[hybrid DFT (HSE06)] rhombohedral In₅Ga₂P₇ in R3m, No. 160, Ge_Ga center (site 2 of 2), 1/6 substitution (remark: doubtful): total magnetic moment per cell = 0.500 μ_B, highest spin magnetic moment among all atomic sites = 0.059 μ_B
[DFT (PBEsol)] CaAl4O7 in C2/c, Ni substituting for Al (site 2 of 2), 1 in 16: total magnetic moment per cell = 3 μ_B, highest spin magnetic moment among all atomic sites = 1.819 μ_B
[DFT (LDA)] TlCr5Se8 in C2/m, neutral Tl interstitial, 28-atom cell: total magnetic moment per cell = 31 μ_B, highest spin magnetic moment among all atomic sites = 3.424 μ_B
[optB88-vdW] reidite (ZrSiO₄) in I4₁/a, No. 88, Ir_Zr center, 1/8 substitution: total magnetic moment per cell = 1 μ_B, highest spin magnetic moment among all atomic sites = 0.620 μ_B
[BEEF-vdW] monoclinic CaCdI₄ in C2/m, No. 12, Se_I center (next to 1 Ca and 2 Cd), 1/24 substitution: total magnetic moment per cell = 1.003 μ_B, highest spin magnetic moment among all atomic sites = 0.422 μ_B
[DFT (LDA)] tetragonal Ag₂ZnSnS₄ in I-42m, No. 121, Pt_Sn center, 1/4 substitution (remark: doubtful): total magnetic moment per cell = 0.001 μ_B, highest spin magnetic moment among all atomic sites = 0.000 μ_B
[PBEsol+U] LiSr2CuO4 in P4/mmm, neutral Cu-on-Li antisite, 32-atom cell (remark: doubtful): total magnetic moment per cell = 0.223 μ_B, highest spin magnetic moment among all atomic sites = 0.196 μ_B
[DFT (r2SCAN)] SnGe2C in P-6m2, neutral Sn vacancy, 32-atom cell (remark: doubtful: the moment doesn't fit the electron count, so bands are partly filled on this k-mesh): total magnetic moment per cell = 1.375 μ_B, highest spin magnetic moment among all atomic sites = 0.306 μ_B
[r2SCAN+rVV10] monoclinic NbCl₃Br in C2/m, No. 12, V_Cl× center (2-fold site), supercell of 30 atoms: total magnetic moment per cell = 1 μ_B, highest spin magnetic moment among all atomic sites = 0.150 μ_B
[DFT (LDA)] tetragonal Ti₂VO₆ in P4₂/mnm, No. 136, Hᵢ× center, supercell of 36 atoms: total magnetic moment per cell = 5 μ_B, highest spin magnetic moment among all atomic sites = 1.106 μ_B
[DFT (PBEsol)] SiO2 in R-3, Ga substituting for Si, 1 in 12: total magnetic moment per cell = 1 μ_B, highest spin magnetic moment among all atomic sites = 0.153 μ_B
[DFT (r2SCAN)] rhombohedral K₃MoO₃F₃ in R3, No. 146, Cl_O center, 1/12 substitution: total magnetic moment per cell = 1 μ_B
[hybrid DFT (HSE06)] trigonal MgBe₂N₂ in P-3m1, No. 164, V_Mg× center, supercell of 45 atoms (remark: doubtful): total magnetic moment per cell = 0.000 μ_B
[r2SCAN+D4] trigonal ordered CdSe₀.₁₂₅Te₀.₈₇₅ in P3m1, No. 156, Bi_Te center (site 1 of 7), 1/21 substitution (remark: doubtful: the moment doesn't fit the electron count, so bands are partly filled on this k-mesh): total magnetic moment per cell = 0.556 μ_B, highest spin magnetic moment among all atomic sites = 0.147 μ_B
[DFT (PBEsol)] rhombohedral KNa₂YI₆ in R3, No. 146, V_I× center (site 1 of 2), supercell of 30 atoms: total magnetic moment per cell = 1 μ_B, highest spin magnetic moment among all atomic sites = 0.161 μ_B
[DFT (r2SCAN)] Mn3Si2Te6 in P-31c, neutral Te vacancy, 44-atom cell (remark: not the ground state): total magnetic moment per cell = 60 μ_B, highest spin magnetic moment among all atomic sites = 4.627 μ_B
[r2SCAN+D3(BJ)-ATM] KNaPtTe2 in Cmc21, Cl substituting for Te (7-fold site), 1 in 12: total magnetic moment per cell = 1 μ_B, highest spin magnetic moment among all atomic sites = 0.216 μ_B
[r2SCAN+D3(BJ)] triclinic HfSn₃Se₈ in P-1, No. 2, P_Se center (site 1 of 4), 1/16 substitution (remark: doubtful: the moment doesn't fit the electron count, so bands are partly filled on this k-mesh): total magnetic moment per cell = 0.777 μ_B, highest spin magnetic moment among all atomic sites = 0.214 μ_B
[DFT (r2SCAN)] tetragonal Fe₅Al₄Si in P4/mmm, No. 123, Si_Al× center (8-fold site), supercell of 40 atoms (remark: doubtful): total magnetic moment per cell = 10.02 μ_B
[DFT (PBEsol)] LaAlGeO5 in C2/c, neutral Al vacancy, 48-atom cell: total magnetic moment per cell = 1 μ_B, highest spin magnetic moment among all atomic sites = 0.537 μ_B
[DFT (PBEsol)] monoclinic Rb₂Ag₂ZrSe₂Te₂ in C2, No. 5, Ba_Rb center, 1/8 substitution (remark: doubtful): total magnetic moment per cell = 0.480 μ_B, highest spin magnetic moment among all atomic sites = 0.082 μ_B
[hybrid DFT (HSE06)] rhombohedral V₃FeGaSe₈ in R3m, No. 160, v_Se× center (next to 1 Ga and 3 V), supercell of 26 atoms: total magnetic moment per cell = 16 μ_B, highest spin magnetic moment among all atomic sites = 3.278 μ_B
[DFT (PBEsol)] stannite Cu₂CdGeSe₄, Bi_Cd center, 1/5 substitution (remark: doubtful: the moment doesn't fit the electron count, so bands are partly filled on this k-mesh): total magnetic moment per cell = 0.554 μ_B, highest spin magnetic moment among all atomic sites = 0.067 μ_B
[DFT (PBEsol)] Bi₂Te₃, V_Bi× center (5-fold site) in a sheet, supercell of 30 atoms: total magnetic moment per cell = 1 μ_B, highest spin magnetic moment among all atomic sites = 0.264 μ_B
[DFT (PBEsol)] chalcopyrite-type ZnGeP₂, Nb_Zn center, 1/8 substitution (remark: doubtful): total magnetic moment per cell = 1 μ_B
[AM05] Al8PAs5Sb2 in Cm, neutral Al vacancy (site 3 of 8), 32-atom cell (remark: doubtful): total magnetic moment per cell = 1.038 μ_B
[r2SCAN+D3(BJ)] hexagonal ZrSe₂ in P6₃mc, No. 186, Sb_Se center (site 2 of 2), 1/16 substitution (remark: doubtful): total magnetic moment per cell = 0.446 μ_B, highest spin magnetic moment among all atomic sites = 0.107 μ_B
[DFT (r2SCAN)] NaMgCuF6 in P312, neutral Cu interstitial, 27-atom cell: total magnetic moment per cell = 5 μ_B, highest spin magnetic moment among all atomic sites = 1.074 μ_B
[M11] Ga7AlAsSb7 in R3m, neutral Sb-on-Ga antisite (site 6 of 7), 48-atom cell (remark: doubtful): total magnetic moment per cell = 0.500 μ_B, highest spin magnetic moment among all atomic sites = 0.080 μ_B
[MS0] Mg2ScNbO6 in R3, P substituting for O (site 1 of 2), 1 in 24: total magnetic moment per cell = 1 μ_B, highest spin magnetic moment among all atomic sites = 0.337 μ_B
[DFT (PBEsol)] tetragonal La₂MoO₆ in I4₁/acd, No. 142, Na_Mo center, 1/4 substitution (remark: doubtful: the cell isn't fully relaxed): total magnetic moment per cell = 5 μ_B, highest spin magnetic moment among all atomic sites = 0.788 μ_B
[DFT (r2SCAN)] Ruddlesden-Popper Sr₂TiO₄ in I4/mmm, No. 139, Y_Sr center, 1/10 substitution (remark: doubtful): total magnetic moment per cell = 0.111 μ_B, highest spin magnetic moment among all atomic sites = 0.018 μ_B